{"compound": "low-density amorphous structure of InGaZnO₄ at 4.75 grams per cubic centimetre", "system": "In atom (neighbours O at 2.09, 2.09, 2.14, 2.15 and 2.20 Å; nearest metal Ga at 2.79 Å; 4.57 Å from the defect) at an O vacancy (charge +1; the missing O was bonded to 1 In and 2 Ga; nearest metals Ga at 1.9 Å, In at 2.2 Å, Ga at 2.6 Å, Zn at 3.2 Å and Zn at 3.3 Å)", "method": "HSE06 on r²SCAN geometries", "remark": "not checked against measurements; a learned potential made the glass; this method's Ga and In couplings were 30 to 70% too small in two measured radicals; the isotropic part lacks core polarization; this form is never the stable one in HSE06", "isotropic ¹¹⁵In HFCC [MHz]": 133, "principal value of A(¹¹⁵In) with the smallest magnitude [MHz]": 129, "principal value of A(¹¹⁵In) with the second-largest magnitude [MHz]": 130, "¹¹⁵In A-tensor principal value (largest by absolute value) [MHz]": 139}